Calculated properties

* Cr3Si-type Mo3Sn, substitutional manganese on the molybdenum site (MnMo), 1 in 24: DFT (r2SCAN) density of states within about 0.4 eV of the Fermi level 0.561 states/eV per atom, spin polarisation near the Fermi level 3.57 %, largest spin moment on one atom 3.534 μB